Computed values

Crystal  Symmetry  System  experiment  Method  Result
1T-platinum disulfide  P-3m1, no. 164  -  band gap 0.95 eV  DFT-HSE06  computed minimum direct band gap 1.62 eV; computed band gap including spin-orbit coupling 1.30 eV
Co<sub>2</sub>P<sub>5</sub>O<sub>16</sub>  P2/c, no. 13  -  -  r2SCAN+U  D<sub>calc</sub> 3.02 g/cm3; energy relative to competing phases 58 meV/atom
stibnite antimony trisulfide  -  -  cohesive energy 3.12 eV per atom (heats of formation)  diffusion Monte Carlo on cohesion (with LDA's fixed nodes)  cohesive energy E<sub>coh</sub> from diffusion quantum Monte Carlo 3.112 eV per atom
AlSiCN  P3m1, no. 156  -  -  DFT-r2SCAN  computed minimum direct band gap 0.84 eV
orthorhombic zinc silicon nitride  Pna2<sub>1</sub>, no. 33  -  -  DFT-r2SCAN  V/N 10.3 Å^3/atom
Ti<sub>4</sub>GeN<sub>3</sub>  P6<sub>3</sub>/mmc, no. 194  -  -  DFT-r2SCAN  bulk elastic modulus 225 GPa
Ni<sub>2</sub>Co(PO<sub>4</sub>)<sub>2</sub>  P2<sub>1</sub>, no. 4  -  -  r2SCAN+U  heat of formation -2.01 eV per atom
Ag<sub>2</sub>HgTeBr<sub>2</sub> (010) surface  Cmc2<sub>1</sub>, no. 36  -  -  r2SCAN+rVV10  surface energy γ 0.28 J m⁻²
Ca5Ni3  I4/mcm  (112) surface, no spin  -  DFT-r2SCAN  E<sub>vac</sub> − E<sub>F</sub> 2.71 eV
Sc<sub>3</sub>Sb<sub>2</sub>S  P-3m1, no. 164  -  -  the RPA on formation and cohesion (on r2SCAN's orbitals)  atomisation energy per atom within the random phase approximation (RPA) 4.68 eV per atom; RPA-calculated E<sub>form</sub> -1.34 eV per atom
SrSc2F8  I-42m  -  -  diffusion Monte Carlo on cohesion (with LDA's fixed nodes)  cohesive energy E<sub>coh</sub> from diffusion quantum Monte Carlo 5.77 eV per atom
LiPbCl<sub>3</sub>  R3c, no. 161  -  -  DFT-r2SCAN  V/N 24.6 Å^3/atom
Ba<sub>3</sub>Ni<sub>7</sub>B<sub>2</sub>  R-3m, no. 166  -  -  DFT-r2SCAN  V/N 15.6 Å^3/atom
Cs2KSbBr6  Fm-3m  -  -  DFT-r2SCAN  bulk elastic modulus 15 GPa
Mn5O8  C2/m  -  -  derived from the RPA on the spins' coupling (on r2SCAN+U's orbitals)  E<sub>FM</sub> − E<sub>AFM</sub> for the lowest antiparallel configuration (RPA) 30 meV per magnetic atom
Cu2CdGeTe3S  Cm  -  -  DFT-HSE06  V/N 26.5 Å^3/atom